Calculated properties

| Compound | Symmetry | Case | Method | E_vac − EF [eV] |
|---|---|---|---|---|
| SrMg5 | P6_3/mmc | (10-10) slab | r²SCAN | 3.43 |
| Na2Ni3O5 | C2/m | (10-2) surface | r2SCAN+U+rVV10 | 4.52 |
| VCr2Si6 | C222 | (001) surface | r²SCAN | 4.36 |
| FeCo6Al5 | Cmmm | (0 1 0) slab | RPBE | 4.62 |
| TiPt2Cu | I4/mmm | (1 1 4) slab | r2SCAN+rVV10 | 4.53 |
| SrGaP | Pnma | (0 0 1) slab | r²SCAN | 3.57 |
| θ-CuGa2 | - | (0 0 1) slab | r²SCAN | 4.82 |
| ordered Zr0.5Ti0.5B2 | P6/mmm | (10-12) slab | r2SCAN+rVV10 | 4.34 |
| W2Mo3Si3 | Ibam | (0 3 1) slab | r²SCAN | 4.47 |
| Ti3Al2O | P4132 | (310) surface | r²SCAN | 4.04 |
| Mo5Mn6Si8 | Pnma | (001) surface | r²SCAN | 4.53 |
| Ti2WIn | Fm-3m | (1 1 1) slab | r²SCAN | 4.02 |